Simulation summary

IrCu2Zn2 intermetallic (space group C2/c, monoclinic) by r2SCAN -> DOS at E_F 0.35 per eV per atom
Pd9Pt2Au intermetallic (space group P4/mmm, tetragonal) by r2SCAN -> DOS at E_F 1.58 per eV per atom
magnesium gold germanide (Mg6Au5Ge) (space group Cmmm, orthorhombic) by r2SCAN -> DOS at E_F 0.29 per eV per atom
potassium cerium selenide (KCe2Se3) (space group P63/mmc, hexagonal) by r2SCAN+rVV10 -> DOS at E_F 0.39 per eV per atom
V2Mo5Cr intermetallic (space group Pbam, orthorhombic) by r2SCAN -> DOS at E_F 0.44 per eV per atom
vanadium silicide (V7Si) (space group I4/mmm, tetragonal) by r2SCAN -> DOS at E_F 1.35 per eV per atom
scandium indium sulfide (Sc6InS3) (space group P21/m, monoclinic) by r2SCAN -> DOS at E_F 0.57 per eV per atom
Y2Pt7Al12 (space group P-6) by r2SCAN -> DOS at E_F 0.19 per eV per atom
Sc6InAs2Se3 (space group C2/m, monoclinic) by r2SCAN -> DOS at E_F 0.34 per eV per atom
Mg3IrPd2In3 intermetallic (space group P-62m, hexagonal) by r2SCAN -> DOS at E_F 0.34 per eV per atom
Zr2AgGa intermetallic (space group Fm-3m, cubic) by r2SCAN -> DOS at E_F 0.24 per eV per atom
ordered Ba1.5Sr0.5Ni (space group C2/m, monoclinic) by r2SCAN+rVV10 -> DOS at E_F 0.66 per eV per atom